Calculated properties

At the GGA-PBE level, Co2Ni2GeSi3 (Pm) shows a lattice constant a of 5.256 Å, a lattice constant b of 3.213 Å, a lattice constant c of 5.846 Å, a density of 6.596 g/cm³, a mean distance to the nearest neighbour of 2.288 Å and a β of the conventional cell of 90.06 °.

At the GGA-PBE level, TaW6 (Fmmm) (-1% biaxial strain in the (010) plane) shows a lattice constant a of 3.164 Å, a lattice constant b of 4.570 Å, a lattice constant c of 31.32 Å, a density of 18.84 g/cm³, a mean distance to the nearest neighbour of 2.727 Å and a shortest distance from Ta to its first shell of neighbours of 2.779 Å.

According to DFT-LDA, rutile titanium dioxide has a lattice constant a of 4.555 Å, a lattice constant c of 2.923 Å, a density of 4.374 g/cm³ and a mean distance to the nearest neighbour of 1.932 Å. In the lab, it shows a = 4.59 Å (tP6) and a density of 4.23 g/cm³ (rutile, natural mineral).

According to GGA-PBE, TiNbCSn (P3m1) (at 0.5 GPa) has a lattice constant a of 3.259 Å, a lattice constant c of 7.901 Å, a density of 6.204 g/cm³, a mean distance to the nearest neighbour of 2.207 Å and a mean distance from the Ti site to its 3 nearest neighbours of 1.983 Å.

According to GGA-PBE, Ag2CuSn (P2_1/m) (-1.2% biaxial strain in the (001) plane) has a lattice constant a of 4.907 Å, a lattice constant b of 4.604 Å, a lattice constant c of 6.312 Å, a density of 9.268 g/cm³, a mean distance to the nearest neighbour of 2.780 Å and a shortest distance from Sn to its first shell of neighbours of 2.726 Å.

At the GGA-PBEsol level, ScCu3In2O6 (C2/m) shows a lattice constant a of 11.63 Å, a lattice constant b of 3.274 Å, a lattice constant c of 9.497 Å, a density of 5.816 g/cm³, a mean distance to the nearest neighbour of 1.906 Å and a β of the conventional cell of 117.6 °.

According to PBE+D3(BJ), FeZnAsCl (Cm) (+2.4% biaxial strain in the (001) plane) has a lattice constant a of 14.20 Å, a lattice constant b of 4.132 Å, a lattice constant c of 7.068 Å, a density of 4.292 g/cm³, a mean distance to the nearest neighbour of 2.401 Å and a shortest distance from Cl to its first shell of neighbours of 2.444 Å.

According to GGA-PBEsol, LiMnSnO4 (Pmc2_1) (no spin) has a lattice constant a of 3.051 Å, a lattice constant b of 5.090 Å, a lattice constant c of 9.489 Å, a density of 5.513 g/cm³ and a mean distance to the nearest neighbour of 1.922 Å.

At the GGA-PBEsol level, TaNbO5 (I4mm) shows a lattice constant a of 5.239 Å, a lattice constant c of 9.595 Å, a density of 4.462 g/cm³ and a mean distance to the nearest neighbour of 1.904 Å.

At the r²SCAN level, Hf2TiGeO8 (P2) (-0.75% uniaxial strain along [001]) shows a lattice constant a of 5.429 Å, a lattice constant b of 5.457 Å, a lattice constant c of 5.648 Å, a density of 6.791 g/cm³, a mean distance to the nearest neighbour of 1.929 Å and a shortest distance from Hf to its first shell of neighbours of 2.032 Å.

According to GGA-PBEsol, Ge5Si9 (Imm2) has a lattice constant a of 3.898 Å, a lattice constant b of 3.900 Å, a lattice constant c of 38.58 Å, a density of 3.488 g/cm³ and a mean distance to the nearest neighbour of 2.380 Å.

According to GGA-PBE, Lu2Co12Ge7 (P-6) has a lattice constant a of 9.309 Å and a lattice constant c of 3.727 Å.

At the PBE+D3(BJ) level, WMo2ReSe8 (Pmm2) (-2% biaxial strain in the (010) plane) shows a lattice constant a of 3.187 Å, a lattice constant b of 12.88 Å, a lattice constant c of 5.558 Å, a density of 8.692 g/cm³, a mean distance to the nearest neighbour of 2.512 Å and a shortest distance from W to its first shell of neighbours of 2.518 Å.

According to GGA-PBE, MnCoP (P-62m) (+2.4% biaxial strain in the (0001) plane) has a lattice constant a of 5.985 Å, a lattice constant c of 3.368 Å, a density of 6.907 g/cm³, a mean distance to the nearest neighbour of 2.315 Å, a shortest distance from Mn to its first shell of neighbours of 2.421 Å and a longest distance from Mn to its first shell of neighbours of 2.709 Å.

At the GGA-PBE level, hexagonal Laves phase HfFe2 (+1.5% uniaxial strain along [0001]) shows a lattice constant a of 4.920 Å, a lattice constant c of 8.141 Å, a density of 11.29 g/cm³, a mean distance to the nearest neighbour of 2.596 Å, a shortest distance from Fe to its first shell of neighbours of 2.437 Å and a longest distance from Fe to its first shell of neighbours of 2.489 Å. Measurements on unstrained HfFe2 (MgZn2 type (C14), P63/mmc) find a = 4.978, c = 8.137 Å.

According to GGA-PBEsol, Pt3Pd3GeSi2 (Amm2) (-1.2% biaxial strain in the (001) plane) has a lattice constant a of 3.446 Å, a lattice constant b of 11.18 Å, a lattice constant c of 6.738 Å, a density of 13.23 g/cm³, a mean distance to the nearest neighbour of 2.457 Å and a shortest distance from Pd to its first shell of neighbours of 2.380 Å.

According to r²SCAN, cubic perovskite rubidium tin iodide has a lattice constant a of 6.225 Å, a density of 4.026 g/cm³ and a mean distance to the nearest neighbour of 3.370 Å.

According to GGA-PBEsol, In5AlP4As2 (Cm) has a lattice constant a of 21.62 Å, a lattice constant b of 4.155 Å, a lattice constant c of 7.191 Å, a density of 4.768 g/cm³, a mean distance to the nearest neighbour of 2.503 Å and a β of the conventional cell of 109.4 °.

According to DFT-LDA, Ge2Si3C3Sn2 (R3m) has a lattice constant a of 3.225 Å, a lattice constant c of 52.24 Å, a density of 5.326 g/cm³ and a mean distance to the nearest neighbour of 2.127 Å.

At the GGA-PBEsol level, YLu3Ni4Sb4 (P-43m) (at 12 GPa) shows a lattice constant a of 6.014 Å, a density of 10.20 g/cm³ and a mean distance to the nearest neighbour of 2.599 Å.

According to PBE+D3(BJ), ScAgBr4 (P2/m) (-2.4% uniaxial strain along [001]) has a lattice constant a of 6.236 Å, a lattice constant b of 3.916 Å, a lattice constant c of 6.838 Å, a density of 4.700 g/cm³, a mean distance to the nearest neighbour of 2.679 Å and a shortest distance from Sc to its first shell of neighbours of 2.625 Å.

According to GGA-PBE, PdNiGe2 (Pmn2_1) has a lattice constant a of 3.567 Å, a lattice constant b of 5.618 Å, a lattice constant c of 6.085 Å, a density of 8.454 g/cm³, a mean distance to the nearest neighbour of 2.438 Å and a shortest distance from Ni to its first shell of neighbours of 2.448 Å.

According to GGA-PBE, Fe3Co2Ni (Cmmm) has a lattice constant a of 3.900 Å, a lattice constant b of 11.71 Å, a lattice constant c of 3.018 Å, a density of 8.292 g/cm³, a mean distance to the nearest neighbour of 2.456 Å and a shortest distance from Fe to its first shell of neighbours of 2.446 Å.

According to GGA-PBE, Ba2RuNbO6 (P4/mmm) (+2% biaxial strain in the (001) plane) has a lattice constant a of 4.184 Å, a lattice constant c of 8.018 Å, a density of 6.680 g/cm³, a mean distance to the nearest neighbour of 2.191 Å, a shortest distance from O to its first shell of neighbours of 1.950 Å and a longest distance from O to its first shell of neighbours of 2.092 Å.